HgPo (space group Fm-3m) by r2SCAN → calculated density 11.13 g/cc, energy above the convex hull of competing phases 85 meV atom⁻¹, E_coh 1.30 eV/atom, DOS(EF) 0.63 per eV per atom; vs experiment: density 11.1 g/cm³ (halite type)
Al₂GeSe (space group I4̄2d) by r2SCAN → calculated density 3.60 g/cc, energy above the convex hull of competing phases 13 meV atom⁻¹, E_coh 3.83 eV/atom
Ta₂Te (space group P4/nmm) by rev-vdW-DF2 → calculated density 12.57 g/cc, energy above the convex hull of competing phases -7 meV atom⁻¹, DOS(EF) 0.81 per eV per atom
AsNa (space group P2₁/c) by r2SCAN+rVV10 → calculated density 3.54 g/cc, energy above the convex hull of competing phases -31 meV atom⁻¹, E_coh 2.61 eV/atom
Mo₄Nb₅Ti₂ (space group C2/m) by r2SCAN → calculated density 8.49 g/cc, energy above the convex hull of competing phases 31 meV atom⁻¹, E_coh 5.90 eV/atom, DOS(EF) 1.08 per eV per atom
copper titanate (CuTiO₃) (space group P1̄) by r2SCAN+U → calculated density 5.04 g/cc, energy above the convex hull of competing phases 40 meV atom⁻¹
Ga₄HoTi₂ (space group I4/mmm) by r2SCAN → calculated density 7.30 g/cc, energy above the convex hull of competing phases 13 meV atom⁻¹, DOS(EF) 0.51 per eV per atom
AuMg₂Pd₃ (space group P4/mmm) by r2SCAN → calculated density 9.78 g/cc, energy above the convex hull of competing phases 56 meV atom⁻¹, DOS(EF) 0.30 per eV per atom
BaO₂Y₂ (space group I4/mmm) by r2SCAN → calculated density 3.95 g/cc, energy above the convex hull of competing phases 75 meV atom⁻¹, E_coh 5.70 eV/atom, DOS(EF) 0.43 per eV per atom
Ba₄F₃O (space group R3̄m) by r2SCAN → calculated density 5.84 g/cc, energy above the convex hull of competing phases 263 meV atom⁻¹, E_coh 4.49 eV/atom, DOS(EF) 0.41 per eV per atom
Tm4S3 (space group R-3m) by r2SCAN+D4 → calculated density 8.51 g/cc, energy above the convex hull of competing phases 22 meV atom⁻¹, DOS(EF) 0.35 per eV per atom
Li2CdGeO4 (space group Pmn21) by r2SCAN → calculated density 4.68 g/cc, energy above the convex hull of competing phases -17 meV atom⁻¹, E_coh 4.35 eV/atom
Ba₄Bi₄In (space group P4₂/nmc) by r2SCAN → calculated density 6.35 g/cc, energy above the convex hull of competing phases 43 meV atom⁻¹, E_coh 3.16 eV/atom, DOS(EF) 0.55 per eV per atom
O3-NaO₂Sc by r2SCAN → calculated density 3.56 g/cc, energy above the convex hull of competing phases -195 meV atom⁻¹, E_coh 5.81 eV/atom
gadolinium pyrosilicate (Gd₂Si₂O₇) (space group Pnma) by r2SCAN → calculated density 5.51 g/cc, energy above the convex hull of competing phases -22 meV atom⁻¹, E_coh 6.83 eV/atom; vs experiment: Gd2Si2O7 (Pna21): density 5.46 g/cm³ (X-ray density)
Ag2W2O7 (space group P-1) by r2SCAN → calculated density 7.68 g/cc, energy above the convex hull of competing phases -7 meV atom⁻¹, E_coh 5.52 eV/atom
B2 TcTi by r2SCAN → calculated density 8.20 g/cc, energy above the convex hull of competing phases -48 meV atom⁻¹, E_coh 6.00 eV/atom, DOS(EF) 0.79 per eV per atom
AsSe₄Y₅ (space group Immm) by r2SCAN+rVV10 → calculated density 5.83 g/cc, energy above the convex hull of competing phases 6 meV atom⁻¹, E_coh 5.58 eV/atom, DOS(EF) 0.45 per eV per atom
iridarsenite (iridium diarsenide) by r2SCAN → calculated density 10.73 g/cc, energy above the convex hull of competing phases -115 meV atom⁻¹, E_coh 4.84 eV/atom; vs experiment: density 10.83 g/cm³ (arsenopyrite, 298 K)
Ag₃MgSn (space group P2₁/m) by r2SCAN → calculated density 8.23 g/cc, energy above the convex hull of competing phases 25 meV atom⁻¹, E_coh 2.79 eV/atom, DOS(EF) 0.27 per eV per atom
Cd₃SSe₂ (space group Cc) by vdW-DF-cx → calculated density 5.36 g/cc, energy above the convex hull of competing phases 2 meV atom⁻¹
Ba₂Te (space group R3̄m) by r2SCAN → calculated density 4.02 g/cc, E_coh 3.42 eV/atom, DOS(EF) 0.92 per eV per atom
CuPS (space group Pnma) by r2SCAN+rVV10 → calculated density 4.10 g/cc, energy above the convex hull of competing phases 3 meV atom⁻¹, E_coh 3.88 eV/atom, DOS(EF) 0.05 per eV per atom
chalcopyrite ZnSnAs2 (space group I-42d) by rev-vdW-DF2 → calculated density 5.38 g/cc, energy above the convex hull of competing phases -58 meV atom⁻¹, DOS(EF) 0.00 per eV per atom; vs experiment: density 5.53 g/cm³ (chalcopyrite, pycnometric)